dissociative attachment of a free electron to WCl<sub>6</sub> (gas phase, products WCl<sub>5</sub>⁻ and Cl)
functional: PBE0-D3(BJ)//ωB97X-D3(BJ)
remark: not checked against measurements
thermodynamic energy threshold E<sub>thr</sub> at 0 K: -1.12 eV

the gas-phase ion-pair formation e⁻ + Ru(CO)2(PMe3) → Ru(CO)2⁻ + PMe3⁺ + e⁻
functional: PBE0-D3(BJ)//ωB97X-D3(BJ)
remark: not checked against measurements
thermodynamic energy threshold E<sub>thr</sub> at 0 K: 8.18 eV